transition-state theory on HSE06-D3(BJ)//r2SCAN+rVV10 gives the reaction [C6H7N]* + HfCl4 → [C6H7N]·HfCl4 at a full inhibitor layer of aniline (bound by aniline → aniline*; 3.3 per nm²), less one molecule per cell, on a-HfO2 (F coverage: 6.7 nm⁻²) (supercell area 1.19 nm², p_gas = 10 Pa) (remark: not checked against measurements; one patch of a glass that a learned potential made; the slab has a lower form; with estimated vibrations) a log10 of the rate constant from the adsorbed state in s⁻¹ at 250 °C of 0.2.